Computed values

Q: What does HSE06 give for O interstitial near the SiO2/Si3N4 interface (1.5 Å into the amorphous Si3N4 from interface 2, bonded to 3 Si at charge +2, bonded to 2 Si at charge -2) (remark: one site in one model; one charge is only metastable; the glass itself may hold the carrier; includes a wider rearrangement of the stack; the defect moves or rebonds away from this site; this method missed its lab check)?
A: The optical (vertical) transition level ε_opt(+2→+1) with respect to the valence band maximum of amorphous Si3N4 is 1.12 eV, the relaxation energy after the vertical transition from charge +2 to +1 is 1.24 eV and the ΔQ between the relaxed geometries of charge states +2 and +1 is 1.8 amu^½ Å.